Computed values

## PdHfS2 (space group P3m1)
DFT (r2SCAN) results
mass density: 7.53 g/cm³
energy relative to competing phases: 163 meV atom⁻¹
energy of cohesion: 5.30 eV per atom

## KRh5P3 (space group Cmcm, No. 63)
DFT (r2SCAN) results
mass density: 7.38 g/cm³
energy of cohesion: 4.87 eV per atom
total DOS at the Fermi energy: 0.552 per eV per atom

## LuZnBe(PO4)F4 (space group I-4m2)
DFT (r2SCAN) results
mass density: 5.44 g/cm³
energy relative to competing phases: 58 meV atom⁻¹
energy of cohesion: 5.44 eV per atom

## ordered Sn0.5Ge0.5F4 (space group C2/m, No. 12)
r2SCAN+rVV10 results
mass density: 4.58 g/cm³
energy relative to competing phases: 12 meV atom⁻¹
energy of cohesion: 4.08 eV per atom